We ran MACE-MPA-0+D3(BJ) (machine-learned potential) on BaSrZrTiO6 in I-4 (remark: doubtful: the cell and its end members may not have kept one structure) and found that its alloy formation enthalpy from the I-42m parent compounds BaSrZr2O6 and BaSrTi2O6 is 8.995 meV/atom.